Formula & System & Functional & Remark & Bond dissociation energy (BDE) at 0 K [eV] \\
\hline
the gas-phase dissociation Ru(vtms)(CO)3 → Ru(CO)3 + SiMe3(vinyl) & vtms: vinyltrimethylsilane & B2GP-PLYP-D3(BJ)//ωB97X-D3(BJ) & not checked against measurements & 1.84 \\
gas-phase dissociation SnCl3(NHMe) → SnCl2(NHMe) + Cl & - & CCSD(T)//ωB97X-D3(BJ) & not checked against measurements & 3.58 \\
the gas-phase dissociation SbCl2(NHtBu) → SbCl2 + NHtBu & - & B2GP-PLYP-D3(BJ)//ωB97X-D3(BJ) & not checked against measurements & 2.74 \\
the gas-phase dissociation V(tBu)Cl3 → V(tBu)Cl2 + Cl & - & B2GP-PLYP-D3(BJ)//ωB97X-D3(BJ) & not checked against measurements; spin-contaminated & 3.30 \\
gas-phase dissociation NiCl2(tmeda) → NiCl2 + tmeda & tmeda: tetramethylethylenediamine & B2GP-PLYP-D3(BJ)//ωB97X-D3(BJ) & not checked against measurements & 2.57 \\
gas-phase dissociation B(OEt)3 → B(OEt)2 + OEt & - & CCSD(T)//ωB97X-D3(BJ) & not checked against measurements; a structure keeps a stray imaginary mode & 5.84 \\
gas-phase dissociation SeH(OSiMe3) → Se(OSiMe3) + H & - & r2SCAN-D4//ωB97X-D3(BJ) & not checked against measurements & 2.90 \\
the gas-phase dissociation CrO2(OH)(OiPr) → CrO2(OH) + OiPr & - & B2GP-PLYP-D3(BJ)//ωB97X-D3(BJ) & not checked against measurements; the double hybrid and the other functionals disagree; spin-contaminated & 6.07 \\
gas-phase dissociation Ge(allyl)Me3 → GeMe3 + allyl & - & CCSD(T)//ωB97X-D3(BJ) & not checked against measurements & 2.88 \\
gas-phase dissociation MoO2(NH2)(iPr-amd) → MoO(NH2)(iPr-amd) + O & iPr-amd: N,N'-diisopropylacetamidinato & r2SCAN-D4//ωB97X-D3(BJ) & not checked against measurements & 6.19 \\
gas-phase dissociation Sn(hmds)(OH) → Sn(OH) + hmds & hmds: bis(trimethylsilyl)amido & r2SCAN-D4//ωB97X-D3(BJ) & not checked against measurements & 3.33 \\
gas-phase dissociation Sn(iPr)(NMe2) → Sn(iPr) + NMe2 & - & CCSD(T)//ωB97X-D3(BJ) & not checked against measurements & 2.84 \\
gas-phase dissociation Zr(NHMe)(NMe2)3 → Zr(NHMe)(NMe2)2 + NMe2 & - & r2SCAN-D4//ωB97X-D3(BJ) & not checked against measurements & 3.47 \\
gas-phase dissociation BH(tBu)2 → B(tBu)2 + H & - & ωB97M-V//ωB97X-D3(BJ) & not checked against measurements & 4.45 \\
gas-phase dissociation ZrCl3(dmae) → ZrCl2(dmae) + Cl & dmae: 2-dimethylaminoethoxo & B2GP-PLYP-D3(BJ)//ωB97X-D3(BJ) & not checked against measurements & 5.02 \\
gas-phase dissociation V(vinyl)4 → V(vinyl)3 + C2H3 & - & B2GP-PLYP-D3(BJ)//ωB97X-D3(BJ) & not checked against measurements & 2.47 \\
loss of AsH$_{3}$ from ZrF$_{4}$(AsH$_{3}$) to give ZrF$_{4}$ in the gas phase & - & CCSD(T)//ωB97X-D3(BJ) & not checked against measurements & 0.29 \\
gas-phase dissociation Mg(NEtMe)2 → Mg(NEtMe) + NEtMe & - & r2SCAN-D4//ωB97X-D3(BJ) & not checked against measurements & 2.71 \\
reaction C$_{6}$F$_{6}$(g) → C$_{6}$F$_{5}$(g) + F(g) & parent molecule: hexafluorobenzene & CCSD(T)//ωB97X-D3(BJ) & not checked against measurements & 5.20 \\
loss of OH from WCl$_{5}$(OH) to give WCl$_{5}$ in the gas phase & - & CCSD(T)//ωB97X-D3(BJ) & not checked against measurements; some of this molecule's thresholds have a large triples correction & 2.88 \\
gas-phase dissociation Ti(CH2Ph)Cl3 → TiCl3 + CH2Ph & - & B2GP-PLYP-D3(BJ)//ωB97X-D3(BJ) & not checked against measurements; spin-contaminated & 2.21 \\
the gas-phase dissociation SiCl2(py) → SiCl2 + pyridine & py: pyridine & CCSD(T)//ωB97X-D3(BJ) & not checked against measurements & 1.04 \\
gas-phase dissociation CrO2Et2 → Cr(O)Et2 + O & - & B2GP-PLYP-D3(BJ)//ωB97X-D3(BJ) & not checked against measurements; the double hybrid and the other functionals disagree; spin-contaminated & 6.61 \\
gas-phase dissociation Co(CO)(NO)(NMe3) → Co(NO)(NMe3) + CO & - & r2SCAN-D4//ωB97X-D3(BJ) & not checked against measurements & 2.01 \\